amorphous SiBCN with 8 at.% H (Si28B24N54C8H10 model), reaction B-N + NH3 → B-NH2 + H-N of one molecule with one B-N bond, for cleavage of one typical 1.58 Å bond between the B under attack (bound to 3 N) and the departing N (bound to 3 B and 1 Si, at 103°, 106° and 136° to that bond) / r2SCAN on r2SCAN+rVV10 geometries (remark: barely checked against measurements; the glass is a bond-switching model; other bonds change too; this glass's gap and easiest reactions may be those of defects; probably about 0.2 eV too low, to judge by coupled cluster on molecules; includes the molecule's move from another atom, where it may react more easily) / reaction barrier measured from the molecule's most stable state beside the bond 2.11 eV